Hf₂Nb₂CN₃ (No. 123) / DFT-PBEsol (remark: without LO-TO splitting) / ω_max(Γ) 636 cm-1
Ca2MgRu2 (Immm) / DFT-r2SCAN (remark: without LO-TO splitting) / ω_max(Γ) 321 cm-1
K₃RbBeSb₂ (No. 160) / DFT-r2SCAN (remark: without LO-TO splitting) / ω_max(Γ) 714 cm-1
antiperovskite Ca₃SnO / rev-vdW-DF2 (remark: without LO-TO splitting) / ω_max(Γ) 329 cm-1
MoVRuC (No. 164) / MACE-MPA-0 (machine-learned potential) (remark: without LO-TO splitting) / ω_max(Γ) 479 cm-1
CdHg4Zn3S8 (P3m1) / DFT-PBEsol (remark: without LO-TO splitting) / ω_max(Γ) 328 cm-1
KAlSiO₄ (No. 82), (110)-plane biaxial strain: +1.2% / DFT-PBEsol (remark: without LO-TO splitting) / ω_max(Γ) 995 cm-1
InHCl (No. 139), at a pressure of 2 GPa / DFT-HSE06 (remark: doubtful: two programs disagree under PBEsol; without LO-TO splitting) / ω_max(Γ) 4329 cm-1
W₂Al (No. 139) / HSEsol+SOC (remark: without LO-TO splitting) / ω_max(Γ) 358 cm-1
Y₂H₂ClI₃ (No. 156) / HSE06+D3 (remark: without LO-TO splitting) / ω_max(Γ) 1011 cm-1
Al₃GaP₂As₂ (No. 38), uniaxial [100] strain of +0.8% / DFT-r2SCAN (remark: without LO-TO splitting) / ω_max(Γ) 422 cm-1
CaAg2GeS4 (I222), -0.75% uniaxial strain along [100] / DFT-PBEsol (remark: without LO-TO splitting) / ω_max(Γ) 383 cm-1
In3GaN2Sb2 (C2/m) / DFT-r2SCAN (remark: without LO-TO splitting) / ω_max(Γ) 428 cm-1
Sc6O (P-31m), -4.5% uniaxial strain along [0001] / DFT-PBEsol (remark: without LO-TO splitting) / ω_max(Γ) 390 cm-1
TaV₃Ga₂C₂ (No. 156) / DFT-HSE06 (remark: without LO-TO splitting) / ω_max(Γ) 703 cm-1
Sn₂GeSi₉ (No. 156), uniaxial [0001] strain of +1.2% / SevenNet-l3i5 (machine-learned potential) (remark: without LO-TO splitting) / ω_max(Γ) 430 cm-1